rev-vdW-DF2 run on CH₃C(O)CCHC(CCH)CH(CH)CH₂ + O → CH₃C(O)CCHC(CCH)CH(C)CH₂ + OH reaction with all species adsorbed on Ru(101̄5) finished: C-H separation at the saddle point for the dissociating bond = 1.37 Å, transition-state H–O distance for the bond being formed = 1.24 Å, modulus of the imaginary harmonic frequency of the transition structure on a rigid slab = 1481 cm⁻¹, net Bader charge of the adsorbate at the transition state = -2.37 e, zero-point energy correction to the forward activation energy = -0.13 eV
rev-vdW-DF2 run on CHCHCHCH(C)O + O → CHCCHCH(C)O + OH reaction with all species adsorbed on Mo(111) finished: C-H separation at the saddle point for the dissociating bond = 1.50 Å, transition-state H–O distance for the bond being formed = 1.25 Å, modulus of the imaginary harmonic frequency of the transition structure on a rigid slab = 1542 cm⁻¹, net Bader charge of the adsorbate at the transition state = -3.52 e, zero-point energy correction to the forward activation energy = -0.17 eV
rev-vdW-DF2 run on CH₃C(C)CH* → CH₃C(C)C* + H* on Rh(111) finished: C-H separation at the saddle point for the dissociating bond = 1.63 Å, modulus of the imaginary harmonic frequency of the transition structure on a rigid slab = 823 cm⁻¹, net Bader charge of the adsorbate at the transition state = -0.52 e, zero-point energy correction to the forward activation energy = -0.15 eV
rev-vdW-DF2 run on CHC(CF₃)O + O → CC(CF₃)O + OH reaction with all species adsorbed on Ir(111) finished: C-H separation at the saddle point for the dissociating bond = 1.36 Å, transition-state H–O distance for the bond being formed = 1.30 Å, modulus of the imaginary harmonic frequency of the transition structure on a rigid slab = 1592 cm⁻¹, net Bader charge of the adsorbate at the transition state = -1.33 e, zero-point energy correction to the forward activation energy = -0.20 eV